{"compound": "triclinic AgCdI6Sc", "space_group": "P1", "method": "r2SCAN+rVV10", "effective mass of electrons [mₑ]": 1.89}
{"compound": "ScOBr", "space_group": "Pmmn", "method": "r2SCAN+D4", "effective mass of electrons [mₑ]": 1.76}
{"compound": "orthorhombic Br2Ge2Se", "space_group": "Pmn21", "method": "r2SCAN+rVV10", "effective mass of electrons [mₑ]": 0.56}
{"compound": "1T-CCl2Lu2", "method": "r2SCAN+rVV10", "effective mass of electrons [mₑ]": 0.46}
{"compound": "rhombohedral CrCuS2", "space_group": "R3m", "method": "r2SCAN", "effective mass of electrons [mₑ]": 2.42}
{"compound": "tetragonal Ag2GaISe2", "space_group": "I-4m2", "method": "r2SCAN+rVV10", "effective mass of electrons [mₑ]": 0.11}
{"compound": "monoclinic Cl2HgO2Pb2", "space_group": "C2/m", "method": "r2SCAN+rVV10", "effective mass of electrons [mₑ]": 0.53}
{"compound": "CsYTe2", "space_group": "R-3m", "method": "r2SCAN+rVV10", "effective mass of electrons [mₑ]": 0.57}
{"compound": "tetragonal BaFe2Se4", "space_group": "I4/m", "method": "r2SCAN", "effective mass of electrons [mₑ]": 2.35}
{"compound": "triclinic K2O2Pb", "space_group": "P-1", "method": "r2SCAN+rVV10", "effective mass of electrons [mₑ]": 0.85}
{"compound": "trigonal Al2O7Rb2Sb2", "space_group": "P-3m1", "method": "r2SCAN", "effective mass of electrons [mₑ]": 0.76}
{"compound": "orthorhombic N3NaSi2", "space_group": "Cmc21", "method": "r2SCAN", "effective mass of electrons [mₑ]": 0.42}
{"compound": "trigonal Br6HfRb2", "space_group": "P-3m1", "method": "r2SCAN+rVV10", "effective mass of electrons [mₑ]": 2.40}
{"compound": "AgLuS2", "space_group": "I41md", "method": "r2SCAN", "effective mass of electrons [mₑ]": 0.30}
{"compound": "rhombohedral Al3IMgTe4", "space_group": "R3m", "system": "carriers: electrons", "method": "HSE06 with spin-orbit coupling where it matters", "effective mass of electrons [mₑ]": 0.41}
{"compound": "triclinic ClRe3Se4", "space_group": "P-1", "method": "r2SCAN+rVV10", "effective mass of electrons [mₑ]": 1.81}
{"compound": "rhombohedral AuLuO2", "space_group": "R-3m", "method": "r2SCAN", "effective mass of electrons [mₑ]": 0.64}
{"compound": "trigonal Ge2K2O7Pb2", "space_group": "P-3", "method": "r2SCAN", "effective mass of electrons [mₑ]": 0.60}
{"compound": "Li5AsSe4Br2", "space_group": "Amm2", "method": "r2SCAN", "effective mass of electrons [mₑ]": 1.03}
{"compound": "ScTeCl", "space_group": "C2/m", "method": "r2SCAN+rVV10", "effective mass of electrons [mₑ]": 1.33}
{"compound": "orthorhombic AlO4Sb", "space_group": "Cmmm", "method": "r2SCAN", "effective mass of electrons [mₑ]": 0.32}
{"compound": "tetragonal AlI5Pb", "space_group": "P4/n", "method": "r2SCAN+rVV10", "effective mass of electrons [mₑ]": 0.27}
{"compound": "tetragonal NaSTl", "space_group": "P4/nmm", "method": "r2SCAN+rVV10", "effective mass of electrons [mₑ]": 0.30}
{"compound": "trigonal O6TeY2", "space_group": "P321", "method": "r2SCAN", "effective mass of electrons [mₑ]": 0.82}